one Pt adatom at the triangular-microfaceted B step of the Cu(111) surface by transition-state theory on r2SCAN+rVV10 (remark: this method missed its lab check on barriers; the adatom is metastable, as it's lower once it enters or rearranges the surface; the prefactor is assumed, and may be tenfold off; only a scale, as the barrier is under 3 kT) -> rate per path of descending the step by exchange (25 °C) 6e+11 s⁻¹, rate per path of descending the step by exchange (100 °C) 7e+11 s⁻¹, rate per path of descending the step by exchange (250 °C) 8.3e+11 s⁻¹, rate per path of descending the step by exchange (400 °C) 9.1e+11 s⁻¹